a-InGaZnO<sub>4</sub> (cooling rate 270 K/ps), O vacancy holding one H (charge 0; as H on metal; the missing O was bonded to 1 In, 1 Ga and 2 Zn; nearest metals Ga at 1.8 Å, Zn at 1.9 Å, Zn at 2.2 Å, In at 2.4 Å and Zn at 3.4 Å) by HSE06 on r2SCAN geometries (remark: not checked against measurements; a learned potential made the glass; it may ionize in a larger cell; this form is never the stable one in HSE06) -> rms width of the whole ESR spectrum from In, Ga and H hyperfine coupling 161.3 mT, square root of the second central moment of the full EPR spectrum due to In, Ga and H hyperfine interactions without the nucleus contributing most 55.6 mT, participation ratio (PR) of the spin density as a fraction of a roughly 170-atom cell 0.055
Si-doped wurtzite Al<sub>0.75</sub>Sc<sub>0.25</sub>N with Si on 6.25% of cation sites and charge-compensating vacancies on 2.08% of cation sites, (0001) epitaxial film, biaxial strain of 0%, alloy modelled by one Al<sub>32</sub>Sc<sub>12</sub>Si<sub>3</sub>N<sub>48</sub> SQS, spatially uniform P reversal passing through hexagonal BN-like layers by r²SCAN (remark: the same calculation in r2SCAN+rVV10 missed its lab check; real films switch at far lower fields) -> intrinsic coercive field from max. dE/dP along the path, forward switching 27.1 MV/cm, intrinsic coercive field for backward switching, from the steepest slope of the energy path 28.6 MV/cm
amorphous Ga-Zn oxide (Ga:Zn = 1:5), O atom (bonded to 1 Ga and 2 Zn; 3.20 Å from the defect) at an O vacancy with one H 2.1 Å away (charge -1; as H on metal; the missing O was bonded to 1 Ga and 2 Zn; the metals nearest to the vacant site are Ga at 1.4 Å, Zn at 1.7 Å, Zn at 1.7 Å, Zn at 2.9 Å and Ga at 3.2 Å) by r²SCAN (remark: not checked against measurements; a learned potential made the glass; metals trap two of the electrons, and in HSE06 such forms are almost never as stable as charge +1; without the cell's charged background, about 0.2 eV higher per unit of positive charge; with the core hole its sign may differ) -> initial-state ΔBE(O 1s) vs. the O mean in the defect-free film -0.10 eV, initial-state oxygen 1s core-electron binding energy minus that of the same atom without the defect 0.00 eV
Ru<sub>35</sub>Ti<sub>65</sub> as a non-crystalline solid, prepared by the melt-quenching technique by r2SCAN on PBEsol geometries (remark: one sample is partly crystalline; a learned potential made the glass) -> electronic density of states at the Fermi energy 0.95 states/(eV atom)
HfSiO<sub>4</sub> with an amorphous structure, reaction Hf-O + H2S → Hf-SH + H-O of one molecule with one Hf-O bond, single 2.09 Å bond picked for low TS energy, attacked Hf 6-fold coordinated by O, leaving O 3-fold coordinated by Hf with its other bonds at 97° and 151° to this one by r2SCAN on r2SCAN+rVV10 geometries (remark: the same calculation in r2SCAN+rVV10 missed its lab check on reaction energies; a learned potential made the glass; other bonds change too; the search is unsure in glasses with a metal; the attacked bond doesn't fully break) -> reaction energy relative to the gas-phase molecule and the pristine glass (negative = exothermic) 0.03 eV
the reaction Al(CH3)3* → Al(CH3)2* + CH3* on Al-terminated RuAl(100) precovered with 1.9 PF3 per nm², 1.07 nm² cell by optB88-vdW//rev-vdW-DF2 (remark: the same calculation in rev-vdW-DF2 missed its lab check on clean surfaces' barriers) -> reverse activation barrier from the separately adsorbed products 0.40 eV, transition-state level on the energy profile, with the gas-phase reactant as zero -1.06 eV, coverage-induced shift of the transition-state energy from its clean-surface value, both relative to the gas phase -0.49 eV
rocksalt ZrN, migration of the Cu<sub>Zr</sub>–V<sub>Zr</sub> pair, path: the lowest for long-range travel by RPBE (remark: not checked against measurements) -> migration energy ΔE<sub>m</sub> 2.92 eV, volume of migration, defined as +∂E<sub>m</sub>/∂p 2.7 Å3, strain derivative of the migration barrier for biaxial strain in the (001) plane (tensile positive), minimum over orientations -96 meV/%, rate of change of the diffusion barrier with equibiaxial tensile strain in the (001) plane, highest value over orientations -40 meV/%, minimum strain derivative of the migration barrier over orientations, uniaxial stress along [100] (tensile strain positive) -43 meV/%, maximum strain derivative of the migration barrier over orientations, uniaxial stress along [100] (tensile strain positive) 3 meV/%
ferroelectric orthorhombic (Pca2_1) Hf<sub>0.5</sub>Zr<sub>0.5</sub>O<sub>2</sub>(111) sandwiched between short-circuited Ir(111) electrodes, 6 cation planes thick, ordered alloy, fcc Ir strained to fit the film, abrupt single-domain model, polarization counted from cubic fluorite, with 1/2 O added for each outermost cation at its top interface, polarized away from the top interface by PBEsol with a finer k-mesh on r2SCAN+rVV10 geometries (remark: not checked against measurements; includes any change in the interface's reconstruction) -> ΔE vs. stoichiometric interface (ref. O<sub>2</sub>, 0 K, no correction) -1.28 eV per O added
wurtzite GaN, fluorine-for-nitrogen substitution complexed with a manganese-for-gallium substitution, charge +1, spin 5/2, about Cs symmetry, nucleus: Ga with 4 N at 1.91 to 1.97 Å, 3.2 Å from the atom with the most spin, mean of 2 alike by r2SCAN on HSE06 geometries -> C<sub>Q</sub>(⁶⁹Ga) 8.69 MHz, Voronoi atomic spin population ρ 0.009 electrons
Ru (space group P63/mmc), randomly placed Ta atoms on Ru sites, 12.0 per 100 lattice sites, atoms at rest, averaged over directions by r2SCAN + Kubo-Greenwood on PBEsol geometries -> electrical resistivity in the T → 0 limit 36.3 micro-ohm cm, ρ<sub>res</sub>/c (c = defect concentration) 3.0 μΩ cm per % of sites
low quartz (SiO<sub>2</sub>), carbon-for-silicon substitution complexed with a germanium-for-silicon substitution, net magnetization 1 μB (q = -1), 0 μB (q = -2) by r²SCAN (remark: one charge is never the lowest (negative U); the same atoms are lower as another defect; this method missed its lab check) -> charge-state transition level (-1/-2) referenced to the VBM 5.38 eV, charge-state transition level (-1/-2) under the CBM 1.23 eV
(0001)-oriented wurtzite AlN between shorted (111)-oriented platinum electrodes, 8 cation planes thick, fcc Pt strained to fit the film, abrupt single-domain model, with 1/3 N removed for each outermost cation at its top interface, polarized toward the top interface, planes counted from the interface that the polarization points away from by r2SCAN+rVV10 (remark: not checked against measurements; an electrode reconstructed) -> average Bader charge of the cations in cation plane 1 2.40 e, average Bader charge of the cations in cation plane 2 2.40 e, average Bader charge of the cations in cation plane 3 2.40 e, average Bader charge of the cations in cation plane 4 2.40 e, average Bader charge of the cations in cation plane 5 2.40 e, average Bader charge of the cations in cation plane 6 2.40 e
TiN(100) (clean surface), surface Ti atom (bonded to 5 N, and to Cl of the adsorbate; 0.1 Å below the adsorbate-free surface's top heavy atom; one of 3 alike) beside intact adsorbed SiMeCl3, adsorbate coverage of 0.86 per nm² by PBEsol ΔSCF on r2SCAN+rVV10 geometries (remark: its lab check passed, but had no case like this; its calibration, in a metal, may not carry over; at best metastable, as a reacted form is lower) -> E<sub>B</sub>(Ti 2p3/2) (E<sub>F</sub> = 0, calibrated to one experimental line) 454.79 eV
outward diffusion of N at the Si/Ti-terminated TiSi(210) surface, axes b < c < a, the most weakly bound atom of an adsorbed layer of 5.1 N atoms/nm² (5 per cell), with the others left on the surface, from its most stable site up to 2.15 Å deep to that on the surface by BEEF-vdW + harmonic transition-state theory on rescaled rev-vdW-DF2 geometries and vibrations (remark: not checked against measurements) -> rate constant at 200 °C expressed as log₁₀(k/s⁻¹) 4.9, rate constant at 300 °C expressed as log₁₀(k/s⁻¹) 6.3, rate constant at 400 °C expressed as log₁₀(k/s⁻¹) 7.3
amorphous oxide with a metal composition of In:Ga:Zn = 2:3:1, Ga atom (with a share of the trapped electrons; neighbours O at 1.86, 1.87 and 1.93 Å; nearest metal Ga at 2.47 Å; 1.64 Å from the defect) at an O vacancy holding one H (charge -1; as H on metal; the missing O was bonded to 1 In, 2 Ga and 1 Zn; nearest metals Ga at 1.6 Å, Ga at 1.8 Å, Zn at 2.5 Å, In at 2.8 Å and Ga at 3.3 Å) by r²SCAN (remark: not checked against measurements; a learned potential made the glass; metals trap two of the electrons, and in HSE06 such forms are almost never as stable as charge +1; without the cell's charged background, about 0.2 eV higher per unit of positive charge; with the core hole its sign may differ) -> initial-state ΔBE(Ga 1s) vs. the Ga mean in the defect-free film 0.21 eV, initial-state gallium 1s core-electron binding energy minus that of the same atom without the defect 0.15 eV
amorphous oxide with a metal composition of In:Ga:Zn = 2:1:3, O atom (bonded to 1 Ga and 2 Zn; 2.46 Å from the defect) at an O vacancy holding one H (charge -1; as H on metal; the missing O was bonded to 1 In, 1 Ga and 1 Zn; nearest metals Zn at 1.7 Å, Ga at 1.7 Å, In at 2.3 Å, In at 2.8 Å and Zn at 3.2 Å) by r²SCAN (remark: such values missed their lab check; a learned potential made the glass; it may ionize in a larger cell; metals trap two of the electrons, and in HSE06 such forms are almost never as stable as charge +1; the sign means little, as η is near 1) -> ¹⁷O NMR quadrupolar coupling parameter C_Q -4.50 MHz, asymmetry parameter η of the electric field gradient tensor 0.98
elementary step cyclo[CCCH<sub>2</sub>CH<sub>2</sub>CCCHCH]* + O* -> cyclo[CCCH<sub>2</sub>CHCCCHCH]* + OH* on the Ir(100) surface by rev-vdW-DF2 (remark: not checked against measurements) -> reaction energy E<sub>rxn</sub>, non-interacting separate adsorbates -0.10 eV
HfZrO<sub>4</sub> (space group Pc, #7), strontium-for-hafnium substitution complexed with the oxygen vacancy, polar orthorhombic phase, Hf and Zr in alternate (001) planes, charge -1, spin 1/2, on the O site with 2 Hf and 1 Zr at a mean 2.11 Å, about C1 symmetry, nucleus: O with 2 Hf at 2.04 to 2.26 Å and 2 Zr at 2.15 to 2.27 Å, 5.48 Å from the atom with the most spin by HSE -> smallest-magnitude principal value of the ¹⁷O hyperfine tensor -7.81 MHz, oxygen-17 hyperfine interaction tensor eigenvalue with the middle absolute value -7.86 MHz, largest-magnitude principal value of the ¹⁷O hyperfine tensor -12.0 MHz, core spin-polarisation contribution to A<sub>iso</sub>(¹⁷O) 0.91 MHz
zinc-blende ZnS(110) with one H<sub>2</sub>S per top-layer Zn, one third dissociated to SH + H, surface S atom (bonded to 3 Zn; accepting an H bond from O; 2.0 Å below the adsorbate-free surface's top heavy atom) beside reacted atomic O (turned into OH (with H from the slab, on S)), adsorbate coverage of 0.82 per nm² by r2SCAN ΔSCF on r2SCAN+rVV10 geometries (remark: its lab check passed, but had no case like this; the surface is metastable, as it has a lower form; other products may be lower) -> binding energy E<sub>b</sub> of the sulfur 2p3/2 level with respect to the vacuum level of the surface without adsorbates (calibrated to one measured line) 166.09 eV, sulfur 2p3/2 core-electron binding energy shift (ΔCEBE) from the same level in the substrate -0.28 eV, S 2p3/2 core-level shift excluding final-state screening, relative to the same line of the substrate -0.45 eV, ΔBE_final(S 2p3/2) vs. substrate peak 0.17 eV
an extra C atom in amorphous TiN, in one cell, at the highest saddle of the easiest endless path, with nearby atoms N 1.44, Ti 2.00, Ti 2.08, Ti 2.24, Ti 2.26, Ti 2.35 Å away, without zero-point energy by r²SCAN (remark: not checked against measurements; a site's energy may be too low, if the glass itself settled; a most stable site has a host atom moved to another place, and a lower one may have been missed; for H in metallic glasses such barriers are mostly above the measured ones; a learned potential made the glass) -> energy barrier to diffusion E<sub>diff</sub> 3.93 eV
Mo(110)/m-HfO<sub>2</sub>(010)/Mo(110) stack with 5.6 extra O atoms per nm², Hf atom (bonded to 5 O at 1.99 to 2.41 Å and 1 Mo at 3.44 Å; 2.0 Å from the defect's centre; 2.6 Å into the monoclinic HfO2(010) from the electrode's outer plane) at an O vacancy (1.7 Å into the monoclinic HfO2(010) from the electrode's outer plane) in a stack by PBEsol ΔSCF on r2SCAN geometries (remark: atoms' shifts narrowly missed their lab check; one small model of the interface; without the defect, a final state screened by an electron from the metal, up to 1 eV under the poorly screened one; a final state screened by an electron from the metal, up to 1 eV under the poorly screened one; the frozen core made Hf's shifts 21% too large in test molecules) -> Hf 4f CLS vs. the same atom with the defect absent -0.10 eV, initial-state Hf 4f binding energy shift relative to the same atom in the defect-free structure 0.09 eV, final-state component of the Hf 4f CLS vs. the same atom in the defect-free cell -0.19 eV
protolytic elimination of HCl from Ti(CH<sub>3</sub>)(NH<sub>2</sub>)Cl<sub>2</sub> + NH<sub>3</sub> to form Ti(CH<sub>3</sub>)(NH<sub>2</sub>)<sub>2</sub>Cl in the gas phase by transition-state theory with Eckart tunneling on CCSD(T)//ωB97X-D3(BJ) (remark: the same calculation in ωB97M-V missed its lab check on rates; its basis overbinds saddles with such heavy atoms, so the barrier is probably too low) -> log₁₀[k<sub>∞</sub>(100 °C)/(cm³ molec⁻¹ s⁻¹)] -23.3, log₁₀[k<sub>∞</sub>(200 °C)/(cm³ molec⁻¹ s⁻¹)] -21.2, log₁₀[k<sub>∞</sub>(300 °C)/(cm³ molec⁻¹ s⁻¹)] -19.8, log₁₀[k<sub>∞</sub>(400 °C)/(cm³ molec⁻¹ s⁻¹)] -18.8
bare monoclinic HfO2(-111), C atom (bonded to 3 H and C; one of 2 alike) of intact adsorbed iPrOH, coverage 0.76 per nm² by HSE06 ΔSCF on r2SCAN+rVV10 geometries (remark: not checked against measurements) -> C 1s XPS binding-energy shift relative to C bonded to 3 H and C in gaseous propan-2-ol, mean over 2 such atoms -0.27 eV
the reaction MoO2Cl2* → MoO2Cl* + Cl* on Si-terminated tetragonal MoSi2(112) precovered with 7.3 H per nm², 1.24 nm² cell by rev-vdW-DF2 (remark: the surface itself rearranges; the layer rearranges into a higher form than its reference, and a lower one may exist) -> zero-point vibrational energy correction to the forward reaction barrier -0.01 eV